scalar-relativistic r²SCAN gives an isolated pair of neutral Cl and V atoms (lowest electronic state found) an E(next) − E(lowest) for the electron configurations found at R = 0.25 Å of 0.79 eV, an E(next) − E(lowest) for the electron configurations found at R = 0.4 Å of 0.39 eV, an E(next) − E(lowest) for the electron configurations found at R = 0.8 Å of 0.88 eV, an E(next) − E(lowest) for the electron configurations found at R = 0.9 Å of 0.15 eV, an E(next) − E(lowest) for the electron configurations found at R = 1 Å of 0.74 eV and an E(next) − E(lowest) for the electron configurations found at R = 1.1 Å of 0.12 eV. scalar-relativistic r²SCAN predicts that an isolated pair of neutral Mg and Cr atoms (lowest electronic state found) has an E(next) − E(lowest) for the electron configurations found at R = 0.15 Å of 0.10 eV, an E(next) − E(lowest) for the electron configurations found at R = 0.2 Å of 0.58 eV, an E(next) − E(lowest) for the electron configurations found at R = 0.3 Å of 0.68 eV, an E(next) − E(lowest) for the electron configurations found at R = 0.9 Å of 0.01 eV, an E(next) − E(lowest) for the electron configurations found at R = 1 Å of 0.23 eV and an E(next) − E(lowest) for the electron configurations found at R = 1.1 Å of 0.03 eV. scalar-relativistic r²SCAN predicts that an isolated pair of neutral Ag and Bi atoms (lowest electronic state found) has an E(next) − E(lowest) for the electron configurations found at R = 0.4 Å of 0.18 eV, an E(next) − E(lowest) for the electron configurations found at R = 0.6 Å of 0.03 eV, an E(next) − E(lowest) for the electron configurations found at R = 1.2 Å of 0.18 eV, an E(next) − E(lowest) for the electron configurations found at R = 1.3 Å of 0.52 eV, an E(next) − E(lowest) for the electron configurations found at R = 1.4 Å of 0.21 eV and an E(next) − E(lowest) for the electron configurations found at R = 1.5 Å of 0.72 eV. scalar-relativistic r²SCAN gives the isolated neutral Ru–Lu diatomic system (lowest electronic state found) an E(next) − E(lowest) for the electron configurations found at R = 0.35 Å of 0.38 eV, an E(next) − E(lowest) for the electron configurations found at R = 0.4 Å of 0.81 eV, an E(next) − E(lowest) for the electron configurations found at R = 0.45 Å of 0.25 eV, an E(next) − E(lowest) for the electron configurations found at R = 0.5 Å of 0.15 eV, an E(next) − E(lowest) for the electron configurations found at R = 0.6 Å of 0.02 eV and an E(next) − E(lowest) for the electron configurations found at R = 0.7 Å of 0.20 eV. scalar-relativistic r²SCAN predicts that the isolated neutral Cd–Pt diatomic system (lowest electronic state found) has an E(next) − E(lowest) for the electron configurations found at R = 0.4 Å of 0.07 eV, an E(next) − E(lowest) for the electron configurations found at R = 0.45 Å of 0.22 eV, an E(next) − E(lowest) for the electron configurations found at R = 0.5 Å of 0.11 eV, an E(next) − E(lowest) for the electron configurations found at R = 1 Å of 0.65 eV, an E(next) − E(lowest) for the electron configurations found at R = 1.1 Å of 0.45 eV and an E(next) − E(lowest) for the electron configurations found at R = 1.2 Å of 0.59 eV. scalar-relativistic r²SCAN predicts that the isolated neutral Se–Bi diatomic system (lowest electronic state found) has an E(next) − E(lowest) for the electron configurations found at R = 0.35 Å of 0.55 eV, an E(next) − E(lowest) for the electron configurations found at R = 0.4 Å of 0.29 eV, an E(next) − E(lowest) for the electron configurations found at R = 0.5 Å of 0.19 eV, an E(next) − E(lowest) for the electron configurations found at R = 0.6 Å of 0.09 eV, an E(next) − E(lowest) for the electron configurations found at R = 0.7 Å of 0.14 eV and an E(next) − E(lowest) for the electron configurations found at R = 0.8 Å of 0.30 eV. scalar-relativistic r²SCAN predicts that the isolated neutral H–Sr diatomic system (lowest electronic state found) has an E(next) − E(lowest) for the electron configurations found at R = 0.3 Å of 0.22 eV, an E(next) − E(lowest) for the electron configurations found at R = 0.35 Å of 0.35 eV, an E(next) − E(lowest) for the electron configurations found at R = 0.4 Å of 0.58 eV and an E(next) − E(lowest) for the electron configurations found at R = 0.45 Å of 0.85 eV. scalar-relativistic r²SCAN predicts that the isolated neutral C–Zr diatomic system (lowest electronic state found) has an E(next) − E(lowest) for the electron configurations found at R = 0.15 Å of 0.14 eV, an E(next) − E(lowest) for the electron configurations found at R = 0.2 Å of 0.13 eV, an E(next) − E(lowest) for the electron configurations found at R = 0.25 Å of 0.78 eV, an E(next) − E(lowest) for the electron configurations found at R = 0.35 Å of 0.07 eV, an E(next) − E(lowest) for the electron configurations found at R = 0.4 Å of 0.44 eV and an E(next) − E(lowest) for the electron configurations found at R = 0.45 Å of 0.41 eV. scalar-relativistic r²SCAN gives the isolated neutral Pd–Tl diatomic system (lowest electronic state found) an E(next) − E(lowest) for the electron configurations found at R = 0.4 Å of 0.73 eV, an E(next) − E(lowest) for the electron configurations found at R = 0.45 Å of 0.06 eV, an E(next) − E(lowest) for the electron configurations found at R = 0.5 Å of 0.80 eV, an E(next) − E(lowest) for the electron configurations found at R = 0.9 Å of 0.34 eV, an E(next) − E(lowest) for the electron configurations found at R = 1.2 Å of 0.84 eV and an E(next) − E(lowest) for the electron configurations found at R = 1.3 Å of 0.15 eV. scalar-relativistic r²SCAN predicts that the isolated neutral Cd–Cs diatomic system (lowest electronic state found) has an E(next) − E(lowest) for the electron configurations found at R = 3 Å of 0.03 eV, an E(next) − E(lowest) for the electron configurations found at R = 3.25 Å of 0.22 eV, an E(next) − E(lowest) for the electron configurations found at R = 3.5 Å of 0.40 eV and an E(next) − E(lowest) for the electron configurations found at R = 3.75 Å of 0.55 eV. scalar-relativistic r²SCAN predicts that the isolated neutral Fe–La diatomic system (lowest electronic state found) has an E(next) − E(lowest) for the electron configurations found at R = 0.3 Å of 0.62 eV, an E(next) − E(lowest) for the electron configurations found at R = 0.45 Å of 0.55 eV, an E(next) − E(lowest) for the electron configurations found at R = 0.5 Å of 0.15 eV, an E(next) − E(lowest) for the electron configurations found at R = 0.6 Å of 0.18 eV, an E(next) − E(lowest) for the electron configurations found at R = 0.7 Å of 0.12 eV and an E(next) − E(lowest) for the electron configurations found at R = 0.8 Å of 0.71 eV. scalar-relativistic r²SCAN gives an isolated system of two neutral manganese atoms (lowest electronic state found) an E(next) − E(lowest) for the electron configurations found at R = 0.2 Å of 0.08 eV, an E(next) − E(lowest) for the electron configurations found at R = 0.25 Å of 0.84 eV, an E(next) − E(lowest) for the electron configurations found at R = 0.45 Å of 0.30 eV, an E(next) − E(lowest) for the electron configurations found at R = 0.6 Å of 0.91 eV, an E(next) − E(lowest) for the electron configurations found at R = 0.7 Å of 0.74 eV and an E(next) − E(lowest) for the electron configurations found at R = 0.8 Å of 0.09 eV. scalar-relativistic r²SCAN gives an isolated pair of neutral Be and W atoms (lowest electronic state found) an E(next) − E(lowest) for the electron configurations found at R = 0.15 Å of 0.85 eV, an E(next) − E(lowest) for the electron configurations found at R = 0.2 Å of 0.41 eV, an E(next) − E(lowest) for the electron configurations found at R = 0.25 Å of 0.04 eV, an E(next) − E(lowest) for the electron configurations found at R = 0.3 Å of 0.64 eV, an E(next) − E(lowest) for the electron configurations found at R = 0.35 Å of 0.98 eV and an E(next) − E(lowest) for the electron configurations found at R = 0.4 Å of 0.87 eV. scalar-relativistic r²SCAN predicts that an isolated pair of neutral Zr and La atoms (lowest electronic state found) has an E(next) − E(lowest) for the electron configurations found at R = 2 Å of 0.45 eV, an E(next) − E(lowest) for the electron configurations found at R = 2.2 Å of 0.04 eV and an E(next) − E(lowest) for the electron configurations found at R = 2.4 Å of 0.11 eV. scalar-relativistic r²SCAN gives the isolated neutral Mg–Re diatomic system (lowest electronic state found) an E(next) − E(lowest) for the electron configurations found at R = 0.9 Å of 0.21 eV, an E(next) − E(lowest) for the electron configurations found at R = 1 Å of 0.23 eV, an E(next) − E(lowest) for the electron configurations found at R = 1.1 Å of 0.24 eV, an E(next) − E(lowest) for the electron configurations found at R = 1.2 Å of 0.82 eV, an E(next) − E(lowest) for the electron configurations found at R = 1.3 Å of 0.37 eV and an E(next) − E(lowest) for the electron configurations found at R = 1.4 Å of 0.15 eV. scalar-relativistic r²SCAN predicts that the isolated neutral Rb–Y diatomic system (lowest electronic state found) has an E(next) − E(lowest) for the electron configurations found at R = 1.8 Å of 0.07 eV, an E(next) − E(lowest) for the electron configurations found at R = 2 Å of 0.17 eV, an E(next) − E(lowest) for the electron configurations found at R = 2.2 Å of 0.38 eV, an E(next) − E(lowest) for the electron configurations found at R = 2.4 Å of 0.50 eV, an E(next) − E(lowest) for the electron configurations found at R = 2.6 Å of 0.52 eV and an E(next) − E(lowest) for the electron configurations found at R = 2.8 Å of 0.48 eV. scalar-relativistic r²SCAN gives the isolated neutral As–Zr diatomic system (lowest electronic state found) an E(next) − E(lowest) for the electron configurations found at R = 1.1 Å of 0.63 eV, an E(next) − E(lowest) for the electron configurations found at R = 1.3 Å of 0.94 eV, an E(next) − E(lowest) for the electron configurations found at R = 1.4 Å of 0.08 eV, an E(next) − E(lowest) for the electron configurations found at R = 1.6 Å of 0.10 eV, an E(next) − E(lowest) for the electron configurations found at R = 1.8 Å of 0.44 eV and an E(next) − E(lowest) for the electron configurations found at R = 2 Å of 0.48 eV. scalar-relativistic r²SCAN gives the isolated neutral Mg–Sb diatomic system (lowest electronic state found) an E(next) − E(lowest) for the electron configurations found at R = 0.3 Å of 0.36 eV, an E(next) − E(lowest) for the electron configurations found at R = 0.45 Å of 0.44 eV, an E(next) − E(lowest) for the electron configurations found at R = 0.5 Å of 0.32 eV, an E(next) − E(lowest) for the electron configurations found at R = 1.1 Å of 0.77 eV, an E(next) − E(lowest) for the electron configurations found at R = 1.2 Å of 0.60 eV and an E(next) − E(lowest) for the electron configurations found at R = 1.3 Å of 0.45 eV. scalar-relativistic r²SCAN predicts that an isolated pair of neutral Sb and Ta atoms (lowest electronic state found) has an E(next) − E(lowest) for the electron configurations found at R = 1.4 Å of 0.72 eV, an E(next) − E(lowest) for the electron configurations found at R = 1.5 Å of 0.36 eV, an E(next) − E(lowest) for the electron configurations found at R = 1.6 Å of 0.03 eV, an E(next) − E(lowest) for the electron configurations found at R = 1.8 Å of 0.14 eV, an E(next) − E(lowest) for the electron configurations found at R = 2 Å of 0.06 eV and an E(next) − E(lowest) for the electron configurations found at R = 2.2 Å of 0.08 eV. scalar-relativistic r²SCAN gives an isolated pair of neutral Ti and Pt atoms (lowest electronic state found) an E(next) − E(lowest) for the electron configurations found at R = 2 Å of 0.47 eV. scalar-relativistic r²SCAN predicts that the isolated neutral Cl–Pd diatomic system (lowest electronic state found) has an E(next) − E(lowest) for the electron configurations found at R = 1.4 Å of 0.51 eV, an E(next) − E(lowest) for the electron configurations found at R = 1.5 Å of 0.42 eV, an E(next) − E(lowest) for the electron configurations found at R = 1.6 Å of 0.27 eV, an E(next) − E(lowest) for the electron configurations found at R = 1.8 Å of 0.01 eV and an E(next) − E(lowest) for the electron configurations found at R = 2 Å of 0.17 eV. scalar-relativistic r²SCAN gives the isolated neutral Zn–Y diatomic system (lowest electronic state found) an E(next) − E(lowest) for the electron configurations found at R = 0.25 Å of 0.39 eV, an E(next) − E(lowest) for the electron configurations found at R = 0.3 Å of 0.08 eV, an E(next) − E(lowest) for the electron configurations found at R = 0.4 Å of 0.20 eV, an E(next) − E(lowest) for the electron configurations found at R = 0.45 Å of 0.49 eV, an E(next) − E(lowest) for the electron configurations found at R = 0.5 Å of 0.40 eV and an E(next) − E(lowest) for the electron configurations found at R = 0.6 Å of 0.16 eV. scalar-relativistic r²SCAN gives the isolated neutral F–Co diatomic system (lowest electronic state found) an E(next) − E(lowest) for the electron configurations found at R = 1.4 Å of 0.04 eV and an E(next) − E(lowest) for the electron configurations found at R = 1.5 Å of 0.13 eV. scalar-relativistic r²SCAN predicts that the isolated neutral Zr–In diatomic system (lowest electronic state found) has an E(next) − E(lowest) for the electron configurations found at R = 1.4 Å of 0.06 eV, an E(next) − E(lowest) for the electron configurations found at R = 1.5 Å of 0.01 eV, an E(next) − E(lowest) for the electron configurations found at R = 1.8 Å of 0.01 eV, an E(next) − E(lowest) for the electron configurations found at R = 2.2 Å of 0.34 eV, an E(next) − E(lowest) for the electron configurations found at R = 2.4 Å of 0.55 eV and an E(next) − E(lowest) for the electron configurations found at R = 2.6 Å of 0.33 eV.